Computed values

Formula; Space group; System; Method; Remark; Nearest I–Pd separation [Å]; Distance from I to the nearest ideal Pd lattice site (vacant) [Å]
Pd; Fm-3m, #225; I–vacancy complex, I adjacent to 12 Pd; DFT (r2SCAN); run without spin, though r2SCAN would give the crystal moments; 2.82; 0.00